With r2SCAN+D3(BJ)-ATM, we obtain for ordered ZrTa<sub>0.5</sub>Nb<sub>2.5</sub>O<sub>6</sub> (space group P1) (remark: doubtful: it includes the strain energy of another functional's geometry) a mixing energy relative to ZrNb<sub>3</sub>O<sub>6</sub> and ZrTa<sub>3</sub>O<sub>6</sub> in the R-3 structure of -1.891 meV/atom.